DFT results

Meep, on r²SCAN predicts that HfN2Y in #166 has a contrast for dense lines and spaces on the mask of 99.9 % and a mask-induced best-focus difference between two pitches of 13.3 nm.

Meep, on r²SCAN with the gap of HSE06 gives ilmenite NiTiO3 in R-3 a contrast for dense lines and spaces on the mask of 100 % and a mask-induced best-focus difference between two pitches of 14.2 nm.

Meep, on r²SCAN predicts that CrIr3 in #187 has a contrast for dense lines and spaces on the mask of 92.2 % and a mask-induced best-focus difference between two pitches of 13.1 nm.

Meep, on r²SCAN gives Te3Zr2 in #148 a contrast for dense lines and spaces on the mask of 95.6 % and a mask-induced best-focus difference between two pitches of 6.5 nm.

Meep, on r²SCAN predicts that Co6Sm3Sn5 in #71 has a contrast for dense lines and spaces on the mask of 93.0 % and a mask-induced best-focus difference between two pitches of 8.5 nm.

Meep, on r²SCAN gives ZrTiN2 in R-3m a contrast for dense lines and spaces on the mask of 98.7 % and a mask-induced best-focus difference between two pitches of 6.5 nm.

Meep, on r²SCAN predicts that fcc Ca has a contrast for dense lines and spaces on the mask of 96.4 % and a mask-induced best-focus difference between two pitches of 22.2 nm.

Meep, on r²SCAN predicts that AuGa4Ni in #123 has a contrast for dense lines and spaces on the mask of 93.2 % and a mask-induced best-focus difference between two pitches of 13.2 nm.

Meep, on r²SCAN gives MoOs2 in #12 a contrast for dense lines and spaces on the mask of 90.9 % and a mask-induced best-focus difference between two pitches of 12.8 nm.

Meep, on r²SCAN gives Al2Ge2Sc in #164 a contrast for dense lines and spaces on the mask of 91.3 % and a mask-induced best-focus difference between two pitches of 14.3 nm.

Meep, on r²SCAN gives Cu3Au-type Ir3Zr a contrast for dense lines and spaces on the mask of 91.9 % and a mask-induced best-focus difference between two pitches of 11.7 nm.

Meep, on r²SCAN+rVV10 with the gap of HSE06 gives Ag2AsSe3 in #14 a contrast for dense lines and spaces on the mask of 95.3 % and a mask-induced best-focus difference between two pitches of 6.5 nm.

Meep, on r²SCAN gives Fe2Ge2Y in #139 a contrast for dense lines and spaces on the mask of 94.4 % and a mask-induced best-focus difference between two pitches of 7.0 nm.

Meep, on r²SCAN predicts that Ga2Ir2Y in #129 has a contrast for dense lines and spaces on the mask of 95.5 % and a mask-induced best-focus difference between two pitches of 6.7 nm.

Meep, on r²SCAN gives IrSiU in #62 a contrast for dense lines and spaces on the mask of 95.6 % and a mask-induced best-focus difference between two pitches of 6.6 nm.

Meep, on r²SCAN predicts that BaBi2Pb2 in #166 has a contrast for dense lines and spaces on the mask of 95.3 % and a mask-induced best-focus difference between two pitches of 17.7 nm.